Simulation summary

GaNb [Cmcm] was studied in rSCAN, where its average band velocity magnitude at EF equals 4.581 10⁵ m/s.